First-principles data

Q: What does r²SCAN give for Y2C3N6 (C2/m) (+1% uniaxial strain along [010])?
A: The calculated energy gap is 2.82 eV.

Q: What does LDA give for CdHfO3 (R3c) (R3 order with 100% unlike pairs)?
A: The calculated energy gap is 2.39 eV.

Task: estimate the WC result for a free-standing 2D crystal of InGaSSe (-0.75% biaxial strain in its plane).
Answer: m_h* (harmonic average over directions) 0.686 m0

Task: estimate the evGW@r²SCAN result for Ga2BN3 (Imm2) (at 10 GPa).
Answer: calculated energy gap 4.43 eV